DFT results

Within B3LYP-D4/C-PCM with no outer waters, [Ga(C2O4)(OH)(H2O)3] in water (octahedral, singlet, ligand bound by 2 carboxyl O; ligand, in any protonation state: oxalate) is found to have a shortest bond length from Ga to the ligand's carboxyl O of 1.973 Å, a longest bond length from Ga to the ligand's carboxyl O of 1.980 Å, a bond length from Ga to hydroxide of 1.851 Å, a shortest bond length from Ga to water of 2.081 Å and a longest bond length from Ga to water of 2.100 Å.